Simulation summary

An In atom (bonded to 5 O; to 4 O without the defect; 2.83 Å from the defect) at interstitial H (charge -1; as a hydroxyl; nearest metals In at 2.6 Å, In at 2.8 Å, In at 2.8 Å, In at 2.8 Å and In at 3.2 Å) in amorphous indium zinc oxide with an atomic In:Zn ratio of 2:1 was studied in LAK on r2SCAN geometries (remark: such values missed their lab check, which had only other elements; a learned potential made the glass; it may ionize in a larger cell; metals trap two of the electrons, and in HSE06 such forms are almost never as stable as charge +1; includes a lasting rearrangement of the glass), where its quadrupole coupling C_Q of ¹¹⁵In equals -238 MHz.
An In atom (neighbours O at 2.05, 2.08, 2.11, 2.13 and 2.33 Å; nearest metal Ga at 2.99 Å; 3.94 Å from the defect) at interstitial H (charge +1; as a hydroxyl; nearest metals In at 2.4 Å, In at 2.6 Å, In at 2.6 Å, In at 2.8 Å and In at 2.9 Å) in amorphous indium gallium oxide with an atomic In:Ga ratio of 3:1 was studied in LAK on r2SCAN geometries (remark: such values missed their lab check, which had only other elements; a learned potential made the glass), where its quadrupole coupling C_Q of ¹¹⁵In equals 202 MHz and its field-gradient asymmetry η equals 0.49.
Within LAK on r2SCAN geometries, an In atom (bonded to 6 O; 3.94 Å from the defect) at interstitial H (charge -1; as H on metal; nearest metals Zn at 1.8 Å, Ga at 1.8 Å, Zn at 2.2 Å, Zn at 2.5 Å and Zn at 2.7 Å) in amorphous mixed oxide of indium, gallium and zinc in the atomic proportions 1:1:4 (remark: such values missed their lab check, which had only other elements; a learned potential made the glass; usually not the lowest form at this charge) is found to have a quadrupole coupling C_Q of ¹¹⁵In of -172 MHz.
Within r2SCAN meta-GGA, an In atom (bonded to 5 O and 1 H; to 5 O without the defect; 2.34 Å from the defect) at interstitial H (charge -1; as H on metal; nearest metals Ga at 1.6 Å, In at 2.3 Å, Ga at 3.0 Å, In at 3.1 Å and Ga at 3.2 Å) in amorphous indium gallium oxide with an atomic In:Ga ratio of 1:5 (remark: such values missed their lab check, which had only other elements; a learned potential made the glass; usually not the lowest form at this charge) is found to have a quadrupole coupling C_Q of ¹¹⁵In of 129 MHz and a field-gradient asymmetry η of 0.76.